{"compound": "RbIn4I5", "space_group": "No. 87", "system": "under biaxial strain of +0.75% in the (001) plane", "method": "DFT-LDA", "total energy per atom referenced to zero strain [meV/atom]": 0.718, "mean in-plane stress (negative in compression) [GPa]": 0.400}
{"compound": "NaLi2MoF6", "space_group": "No. 148", "system": "ε_[0001] = -1.5%, uniaxial", "method": "r2SCAN meta-GGA", "lowest Γ-point phonon frequency excluding acoustic modes (imaginary reported as negative) [cm-1]": 117.1}